1. (101) trirutile Li2GeF6 surface, 8.1 Å thick film: HSE06 ionization potential 10.61 eV
2. (010) monoclinic cesium rubidium indium oxide CsRbIn2O2 surface (Cm, No. 8), 7.1 Å thick film: HSE03+SOC (remark: doubtful: the cells may differ in a second way, such as a distortion that only some of them made, so their differences needn't come from the stated change) ionization potential 3.50 eV
3. hexagonal Hf4GaGeC2 (P-6m2, No. 187), F(C) defect, 1 of 8 replaced: PBEsol density of states within about 0.4 eV of the Fermi level 0.342 states/eV per atom
4. triclinic RbTeS2 (P1, No. 1): HSE06 energy of formation -0.53 eV per atom
5. tetragonal intermetallic Ta4IrCo (P4/mcc, No. 124), neutral Co(Ir) defect, periodic cell with 24 atoms: r2SCAN+rVV10 density of states within about 0.4 eV of the Fermi level 0.842 states/eV per atom
6. monoclinic Cd6Zn3HgSe2Te8 (Pm, No. 6): PBEsol mean distance from Hg to its 4 nearest neighbours 2.798 Å, mean distance from Zn to its 4 nearest neighbours 2.660 Å
7. MgCd2S2Se (Imm2), (100) surface, 8.3 Å film: mTASK electron affinity 2.64 eV
8. (110) tetragonal intermetallic IrRh2Ni2Al5 surface (P4/mmm, No. 123), 6.2 Å thick film: SG4 (remark: doubtful: it includes the strain energy of another functional's geometry) surface energy 2.04 J/m²
9. tetragonal AgAl3As2Se2 (P-4m2, No. 115), S(Se) defect, 1 of 8 replaced: r2SCAN lattice constant a 3.981 Å, lattice constant c 11.90 Å, mean distance from the doped site to its 4 nearest neighbours 2.426 Å, change in volume per atom -0.921 %
10. orthorhombic intermetallic Cr5Al (Cmmm, No. 65): r2SCAN (remark: doubtful) largest spin moment on one atom 2.746 μB
11. orthorhombic InGaS2Se (Cmc21, No. 36), 2D sheet, 2 monolayers: HSE06+D3 cleavage energy 0.23 J/m²
12. (100) tetragonal Ba4SbTe2Br surface (I4/mmm, No. 139), 10.3 Å thick film: HSE06 surface energy 0.27 J/m²
13. tetragonal Ag4TeO5 (I4/m, No. 87): LDA density of states within about 0.2 eV of the Fermi level 0.245 states/eV per atom
14. rhombohedral tin sulfide SnS2 (R-3m, No. 166), Hf(Sn) defect (site 2 of 2), 1 of 12 replaced: LDA (remark: doubtful: it includes the strain energy of another functional's geometry) substitution energy -3.04 eV
15. orthorhombic vanadium gallium carbide V4GaC2 (Cmcm, No. 63), In(Ga) defect, 1 of 6 replaced: HSE06 (remark: doubtful: it includes the strain energy of another functional's geometry) substitution energy 1.76 eV
16. (11-20) rhombohedral BaLaNO surface (R3m, No. 160), 7.5 Å thick film: HSE06 surface energy 0.74 J/m²
17. triclinic GaPTe2Se2 (P1, No. 1): HSE06 shear modulus (Hill average) 11.50 GPa, Young's modulus (Hill average) 28.05 GPa, Poisson's ratio (Hill average) 0.220, longitudinal speed of sound in a polycrystal 2.635 km/s, transverse speed of sound in a polycrystal 1.579 km/s, elastic Debye temperature 165.8 K
18. trigonal Mg2SiO4 (P-3m1, No. 164), In(Si) defect, 25% In doping: PBEsol net spin moment of the cell 0.907 μB, largest spin moment on one atom 0.226 μB
19. tetragonal magnesium lead germanide Mg15PbGe8 (I-4m2, No. 119): LAK density of states within about 0.4 eV of the Fermi level 0.244 states/eV per atom
20. Ge7Si (P-4m2), In substituting for Ge (site 1 of 4), 1 in 28: r2SCAN lattice constant a 3.999 Å, lattice constant c 11.39 Å, mean distance from the doped site to its 4 nearest neighbours 2.566 Å, change in volume per atom 1.545 %
21. (001) B19 MoRh surface, 4.8 Å thick film: optB88-vdW computed band gap 0.00 eV [experiment: bulk MoRh (phase not stated): band gap 0 eV (a metal, no gap)]
22. orthorhombic Ge2Si2C (Imm2, No. 44): r2SCAN+SOC density of states within about 0.4 eV of the Fermi level 0.077 states/eV per atom
23. monoclinic Sr2ScSbO6 (C2/m, No. 12), neutral V(O) defect (4-fold site), relative to the pure elements, supercell of 30 atoms: MACE-MPA-0+D3(BJ) (machine-learned potential) defect formation energy 4.71 eV
24. SrNiH6 (R-3m): r2SCAN volume 9.4 Å³ per atom